wurtzite-derived Mg₂PN₃ was studied in r2SCAN+D3(BJ), where its static ε_r equals 9.